La3InGa2 (space group P4/mmm)
functional: r2SCAN
bare Drude plasma energy: 3.28 eV
minimum unscreened plasma energy over polarizations: 2.87 eV
position of the lowest plasmon resonance: 12.15 eV
localised surface plasmon Q factor (−ε1/ε2) for 633 nm light: 0.12
fraction of incident sunlight absorbed by an opaque specimen: 37 %
luminous transmittance of a 10 nm thick film: 19 %

intermetallic Mg3Ga2Al (space group Ibam, orthorhombic)
functional: r2SCAN
bare Drude plasma energy: 5.50 eV
minimum unscreened plasma energy over polarizations: 3.93 eV
position of the lowest plasmon resonance: 13.10 eV
localised surface plasmon Q factor (−ε1/ε2) for 633 nm light: 0.10
fraction of incident sunlight absorbed by an opaque specimen: 31 %
luminous transmittance of a 10 nm thick film: 8 %

Ca2Rh5ZnSi2 (space group P4/mbm)
functional: r2SCAN
bare Drude plasma energy: 2.92 eV
minimum unscreened plasma energy over polarizations: 2.57 eV
position of the lowest plasmon resonance: 13.02 eV
fraction of incident sunlight absorbed by an opaque specimen: 45 %
luminous transmittance of a 10 nm thick film: 29 %
hyperbolic bandwidth: 0.00 eV

intermetallic SrPdAg4 (space group F-43m, cubic)
functional: r2SCAN
bare Drude plasma energy: 4.90 eV
position of the lowest plasmon resonance: 6.87 eV
threshold photon energy ħω_ib for interband absorption: 0.48 eV
localised surface plasmon Q factor (−ε1/ε2) for 633 nm light: 1.0
fraction of incident sunlight absorbed by an opaque specimen: 32 %
luminous transmittance of a 10 nm thick film: 42 %